First-principles data

formula, system, functional, remark, result
Si(100)(2×1) with two F atoms per dimer (one on each Si), "etch step (*Si)2(*SiF)SiF + NH3(g) → (*Si)2(*SiF)Si(NH2) + HF(g) (NH3 replacing F), 1.18 nm² cell", transition-state theory on HSE06-D3(BJ)//r2SCAN+rVV10 with a ωB97M-V cluster correction, r2SCAN+rVV10 missed its lab check on barriers; the products lie above the transition state, "log10 of the rate of passage through the TS in s⁻¹ per free site from the gas-phase reactant at 1 Torr and 25 °C -0.2; log10 of the rate of passage through the TS in s⁻¹ per free site from the gas-phase reactant at 1 Torr and 250 °C 0.9; log10 of the rate of passage through the TS in s⁻¹ per free site from the gas-phase reactant at 1 Torr and 600 °C 1.5; log10 of the forward rate constant (s⁻¹) at 25 °C, starting from the adsorbed reactant 1.4; log10 of the forward rate constant (s⁻¹) at 250 °C, starting from the adsorbed reactant 5.9; log10 of the forward rate constant (s⁻¹) at 600 °C, starting from the adsorbed reactant 8.2"
a-SiO2 (4.1 OH/nm²), "etch step (*O)3SiF + Cl2(g) → (*O)2SiClF + *OCl (Cl2 breaking the Si-O back bond), at the Si that starts bonded to F at 1.58, O at 1.60, O at 1.61 and O at 1.63 Å, whose 1.63 Å bond breaks, 1.45 nm² cell", transition-state theory on HSE06-D3(BJ)//r2SCAN+rVV10 with a CCSD(T) cluster correction, "r2SCAN+rVV10 missed its lab check on barriers; a lower path may exist; one patch of a glass that a learned potential made; one site of one small amorphous model; the reference surface relaxed to a lower form; the surface is metastable, as it has a lower form", "log10 of the rate of passage through the TS in s⁻¹ per free site from the gas-phase reactant at 1 Torr and 25 °C -55.8; log10 of the rate of passage through the TS in s⁻¹ per free site from the gas-phase reactant at 1 Torr and 250 °C -30.7; log10 of the rate of passage through the TS in s⁻¹ per free site from the gas-phase reactant at 1 Torr and 600 °C -17.3; log10 of the forward rate constant (s⁻¹) at 25 °C, starting from the adsorbed reactant -52.7; log10 of the forward rate constant (s⁻¹) at 250 °C, starting from the adsorbed reactant -24.8; log10 of the forward rate constant (s⁻¹) at 600 °C, starting from the adsorbed reactant -10.0"
"Cl-covered Si0.5Ge0.5(001)-2×1, coherently strained to Si (−2.0% in-plane strain)", "reaction SiCl2(g) + Cl* → SiCl3* (insertion in a surface bond) at a surface Si atom, 2.36 nm² cell", transition-state theory on r2SCAN+rVV10, not checked against measurements; one random arrangement of the alloy, "log rate (base 10, s⁻¹ per free site) with the gas at 1 Torr as the initial state, at 400 °C 0.3; log rate (base 10, s⁻¹ per free site) with the gas at 1 Torr as the initial state, at 600 °C 0.6; log rate (base 10, s⁻¹ per free site) with the gas at 1 Torr as the initial state, at 800 °C 0.7; log rate (base 10, s⁻¹ per free site) with the gas at 1 Torr as the initial state, at 1000 °C 0.9; base-10 logarithm of the rate constant (s⁻¹) at 400 °C, with the adsorbed state as the initial state 9.1; base-10 logarithm of the rate constant (s⁻¹) at 600 °C, with the adsorbed state as the initial state 9.7"